Computed values

C3H4KN7O (P21) / r²SCAN+rVV10 shifted to the HSE06 gap / optical absorption edge at 1 μm⁻¹ (direct transitions only): 5.34 eV / calculated absorption onset energy minus bandgap: 0.08 eV / optical absorption edge at 10 μm⁻¹ (direct transitions only): 5.34 eV / direct-transition absorption coefficient α(589 nm): 0.00 per μm / ideal PCE at 0.5 μm absorber thickness (direct transitions only): 0.0 %
CoMoO6Sr2 (P21/c) / r²SCAN+U / m_e* along b: 2.6 mₑ / effective mass of electrons at an angle of 8° to the normal of the (100) plane: 2.8 mₑ / electron effective mass along a direction 8° from [001]: 4.1 mₑ
BiLuO6Ra2 (Fm-3m) / r²SCAN shifted to the HSE06 gap / static refractive index n(0): 2.09 / optical permittivity ε_opt: 4.38 / refractive index at 589 nm: 2.16 / Abbe number V_d: 18 / optical absorption edge at 1 μm⁻¹ (direct transitions only): 3.25 eV / calculated absorption onset energy minus bandgap: 0.14 eV
K(IF5)2(HF2) (I4/mcm) / r²SCAN / elastic constant C11: 25.8 GPa / elastic constant C12: 14.7 GPa / elastic constant C13: 16.8 GPa / elastic constant C33: 36.3 GPa / elastic constant C44: 8.0 GPa / elastic constant C66: 7.2 GPa
PdPtTi (Pnma) / r²SCAN / Fermi-level DOS projected onto Ti 3d orbitals (per eV per Ti atom): 1.09 / Fermi-level DOS projected onto Pd 4d orbitals (per eV per Pd atom): 0.17 / Fermi-level DOS projected onto Pt 5d orbitals (per eV per Pt atom): 0.12
Cl8MnNa2Np (P2/m) / r²SCAN+U / Mn quadrupolar coupling constant C_Q (absolute value): 64.6 MHz / max. NQR freq. (Mn): 19.2 MHz
Hf2MgN4Zr (Imma) / r²SCAN / ε_2^inter(0.5 eV): 23 / ε_2^inter(0.75 eV): 5.6 / ε_2^inter(1 eV): 2.4 / ε_2^inter(1.25 eV): 3.9 / ε_2^inter(1.5 eV): 4.3 / ε_2^inter(2 eV): 2.6
GdPtRh (Imma) / r²SCAN / DOS at the Fermi level (SOC included): 0.73 per eV per atom